With DFT-r2SCAN, we obtain for a Zn atom (bonded to 3 O; to 4 O without the defect; 1.73 Å from the defect) at an O vacancy (charge 0; the missing O was bonded to 1 In and 2 Zn; nearest metals Zn at 1.6 Å, Zn at 1.7 Å, In at 1.8 Å, Zn at 2.8 Å and In at 3.0 Å) in amorphous In-Ga-Zn-O (In:Ga:Zn = 1:1:4) (remark: not checked against measurements; a learned potential made the glass; with the core hole its sign may differ) a Zn 1s binding energy shift in the initial-state approximation, relative to the Zn mean in the pristine film of 0.68 eV and an initial-state zinc 1s core-electron binding energy minus that of the same atom without the defect of 0.53 eV. Calculations on AlN, layered hexagonal, buckling suppressed by constraint, cation-site dopants Sr (12.5%) and Ti (12.5%) (cell and ions relaxed to zero stress, single Al₃₆Sr₆Ti₆N₄₈ SQS cell) with HSE06 on r2SCAN+rVV10 geometries (remark: not checked against measurements) yield a VBM relative to wurtzite, aligned at the anions of -0.36 eV and a conduction-band offset relative to the wurtzite phase, aligned at the anions of 0.14 eV. Calculations on an isolated [101̄0] nanowire with a diameter of 0.62 nm, made of Ta₂N (P3̄m1, trigonal) (12-atom Ta₈N₄ repeat unit, axial transport at 300 K) with PBEsol + non-self-consistent spin-orbit coupling on rescaled r2SCAN geometries (remark: not checked against measurements; run without spin, though it may be magnetic) yield a ballistic conductance of 3.24 G₀, a ballistic conductance per unit area of 0.841 ×10¹⁵ S/m², a (G_bal/A)/(G_bal/A)_bulk of 1.28 and a (σ/τ)/(σ/τ)_bulk at equal constant τ of 0.505. With ωB97M-V with measured sublimation enthalpies and rev-vdW-DF2's formation energy of the solid, we obtain for the reaction of Mo(C₆H₆)₂(g) with 2 SiH₄(g) to give MoSi₂(s), C₆H₆(g), 3 C₂H₂(g) and 4 H₂(g) (remark: this method missed its lab check) a reaction enthalpy at 298 K of 2.63 eV.